crystal & symmetry & system & method & result \\
\hline
SrAl$_{4}$S$_{7}$ & C2/c & uniaxial [010] strain of -1% & r²SCAN & static dielectric constant 9.0 \\
K$_{2}$Au$_{2}$Se$_{3}$S & Amm2 & - & HSE06 & theoretical smallest direct gap 2.097 eV; hole mass (harmonic mean over directions) 1.587 m_e \\
Mg5ZnTe3Se3 & R3 & - & AM05 & theoretical band gap 1.78 eV \\
Zn$_{3}$CdO$_{2}$S$_{2}$ & C2 & (001) biaxial strain, ε = +2% & GW (G₀W₀@HSE06) & theoretical smallest direct gap 2.499 eV \\
Ba$_{2}$ZnO$_{3}$ & Immm & - & GGA-PBEsol & lowest optical phonon at the zone centre (negative if imaginary) -203.0 cm⁻¹; mean electronic relative permittivity 5.040; long-wavelength refractive index (mean over directions) 2.245 \\
TiAu$_{3}$ & Pm$\bar{3}$m & - & EAM (force field) & lowest optical phonon at the zone centre (negative if imaginary) 77.90 cm⁻¹ \\
PdNiAgIn$_{2}$ & P3m1 & under 8 GPa pressure & LDA & volume 16.3 Å³ per atom \\
Cd$_{5}$S$_{3}$SeTe & Imm2 & - & LDA & electron effective mass 0.08 electron masses \\